Simulation summary

Formula & Symmetry & Case & Theory & Remark & Isotropic HFCC of ⁸⁹Y [MHz] & Anisotropic ⁸⁹Y hyperfine parameter b (A∥ = a + 2b) [MHz] \\
\hline
cubic Y$_{2}$O$_{3}$ & Ia$\bar{3}$ & oxygen-site nitrogen next to a vacant yttrium site (N$_\text{O}$–Va$_\text{Y}$), charge +1, spin 1/2, on the Y site with 6 O at a mean 2.28 Å, about C1 symmetry, nucleus: Y with 6 O at 2.22 to 2.44 Å and 1 N at 2.94 Å, 2.94 Å from the atom with the most spin & PBEsol on HSE06 geometries & the isotropic part lacks core polarization & 0.12 & -0.32 \\